DFT results

r²SCAN+rVV10 gives the Al(100) surface carrying 3.1 adsorbed chlorine atoms per nm², with no termination before adsorption (periodic surface cell, 1.27 nm² in area) (remark: a rebuilt layer, which a real surface needn't reach; from a provisional projection) an average ICOHP of the intact Al–Al back bonds before surface modification, for a lifted surface Al that binds 1 added Cl of -2.58 eV and an ICOHP averaged over the remaining back bonds to Al after the modification step, for a lifted surface Al bonded to 1 of the added Cl atoms of -3.10 eV.